{"formula": "Cu6In6La", "sg": "C2/m", "case": "indium-site tin (SnIn) (site 2 of 3), 1 in every 12 substituted", "xc": "GGA-PBEsol", "mean density of states in a window of roughly ±0.4 eV centred on EF [states/eV per atom]": 0.289}
{"formula": "Ni3Sn-type InTi3", "xc": "GGA-PBEsol", "mean density of states in a window of roughly ±0.4 eV centred on EF [states/eV per atom]": 1.248}
{"formula": "B4VZr", "sg": "P6/mmm", "xc": "HSE06 hybrid DFT", "mean density of states in a window of roughly ±0.4 eV centred on EF [states/eV per atom]": 0.262}
{"formula": "Ge2IrLaSi", "sg": "I4mm", "xc": "MVS", "mean density of states in a window of roughly ±0.4 eV centred on EF [states/eV per atom]": 0.281}